Computed values

InPtS4 (space group P2/m, no. 10) was studied in r2SCAN+rVV10, where its magnetic moment per atom equals 0.00 Bohr magnetons per atom.

Within r2SCAN+U, FeF3 (space group I-4, no. 82) is found to have a magnetic moment per atom of 0.00 Bohr magnetons per atom.

Within r2SCAN+rVV10, BeSr2Ba2O5 (space group P212121, no. 19) is found to have a magnetic moment per atom of 0.00 Bohr magnetons per atom.

Within r2SCAN, YMnC2 (space group Amm2) is found to have a magnetic moment per atom of 0.62 Bohr magnetons per atom.

Within r2SCAN, AgCoGe (space group P21/c, no. 14) is found to have a magnetic moment per atom of 0.00 Bohr magnetons per atom.

Y2GaN3 (space group C2/c) was studied in r2SCAN, where its magnetic moment per atom equals 0.00 Bohr magnetons per atom.

Si3BC3S (space group P-3m1, no. 164) was studied in r2SCAN+rVV10, where its magnetic moment per atom equals 0.00 Bohr magnetons per atom.

Mn2LiCsP2 (space group P4/nmm, no. 129) was studied in HSE06+D3, where its magnetic moment per atom equals 0.00 Bohr magnetons per atom.

Within r2SCAN+U, Hf2NiO5 (space group Cc, no. 9) is found to have a magnetic moment per atom of 0.00 Bohr magnetons per atom.

Within r2SCAN, In12CuLa4 (space group Im-3m, no. 229) is found to have a magnetic moment per atom of 0.00 Bohr magnetons per atom.

Within r2SCAN+rVV10, NiFeNbAs (space group P21/m, no. 11) (remark: the magnetic order is undecided) is found to have a magnetic moment per atom of 0.64 Bohr magnetons per atom.

Within r2SCAN+U, Sr3NiO5 (space group C2/m) (remark: the magnetic order is undecided) is found to have a magnetic moment per atom of 0.00 Bohr magnetons per atom.

MoMgF8 (space group P-1, no. 2) was studied in r2SCAN+rVV10, where its magnetic moment per atom equals 0.00 Bohr magnetons per atom.

Within r2SCAN, SrCoMoN3 (space group Pna21) is found to have a magnetic moment per atom of 0.33 Bohr magnetons per atom.

Y2Sr2CP2 (space group I4/mmm, no. 139) was studied in r2SCAN+rVV10, where its magnetic moment per atom equals 0.00 Bohr magnetons per atom.

Within r2SCAN, Mo2NiPt3 (space group Pmma) is found to have a magnetic moment per atom of 0.00 Bohr magnetons per atom.

IrNiCl5 (space group P-3, no. 147) was studied in r2SCAN+U+rVV10, where its magnetic moment per atom equals 0.00 Bohr magnetons per atom.

Within r2SCAN+U, Co3F10 (space group P21, no. 4) is found to have a magnetic moment per atom of 0.00 Bohr magnetons per atom.

Within r2SCAN, Y3GaO6 (space group Ia-3) is found to have a magnetic moment per atom of 0.00 Bohr magnetons per atom.

Within r2SCAN+U, V4NaO8 (space group I-4, no. 82) is found to have a magnetic moment per atom of 0.38 Bohr magnetons per atom.

Within r2SCAN, Ga2Mn2C (space group P63/mmc, no. 194) (remark: the magnetic order is undecided) is found to have a magnetic moment per atom of 0.92 Bohr magnetons per atom.

Within r2SCAN+rVV10, MoAl2Se4 (space group P1, no. 1) is found to have a magnetic moment per atom of 0.00 Bohr magnetons per atom.

Within r2SCAN+rVV10, TiLaSbS6 (space group Pmc21, no. 26) is found to have a magnetic moment per atom of 0.00 Bohr magnetons per atom.

FeNb2C (space group R-3m, no. 166) was studied in PBEsol, where its magnetic moment per atom equals 0.00 Bohr magnetons per atom.

wurtzite HgSe (space group P63mc, no. 186) was studied in r2SCAN, where its magnetic moment per atom equals 0.00 Bohr magnetons per atom.

W2TiO7 (space group Pnna, no. 52) was studied in r2SCAN+U+rVV10 (remark: the magnetic order is undecided), where its magnetic moment per atom equals 0.20 Bohr magnetons per atom.

Within r2SCAN, AlIn2MnO6 (space group P-6m2, no. 187) (remark: the magnetic order is undecided) is found to have a magnetic moment per atom of 0.00 Bohr magnetons per atom.

Within r2SCAN, TcTi2O6 (space group Pnnm, no. 58) is found to have a magnetic moment per atom of 0.00 Bohr magnetons per atom.

Mn4ThYGe4 (space group P4/mmm, no. 123) was studied in r2SCAN, where its magnetic moment per atom equals 0.00 Bohr magnetons per atom.

Sc3TiO2N2 (space group P4/mmm) was studied in r2SCAN, where its magnetic moment per atom equals 0.00 Bohr magnetons per atom.

Within r2SCAN, PdFe2As2 (space group I4/mmm, no. 139) (remark: the magnetic order is undecided) is found to have a magnetic moment per atom of 0.82 Bohr magnetons per atom.

Within r2SCAN+rVV10, SnFeNiMgSe4 (space group Pc, no. 7) (remark: the magnetic order is undecided) is found to have a magnetic moment per atom of 0.00 Bohr magnetons per atom.